Calculated properties

Fe6Co4NiPt in C2/m | BLYP (remark: doubtful: it includes the strain energy of another functional's geometry) | energy of mixing from Fe3Co2Ni and Fe3Co2Pt in the Cmmm structure: 5.524 meV/atom